DFT results

r²SCAN+rVV10 run on Q³ α-cristobalite SiO2(101) surface (4.9 SiOH nm⁻²), band of the Hf-O stretch of O bonded to Hf and Ta (one mode per cell) at the reacting site after the step Ta-O-H* + HfCl4 → Ta-O-HfCl3* + HCl (earlier: TaCl5 binds at O-H and loses Cl as HCl, then H2O replaces the grafted group's Cl with OH, releasing HCl (four times)), 1.6 nm² per periodic cell (remark: the product may have lower forms) finished: average length of the bonds undergoing the stretching vibration = 2.004 angstrom, Cartesian interatomic force constant along the bond = 12.8 eV/Å², contribution of the assigned motion to the band = 39 %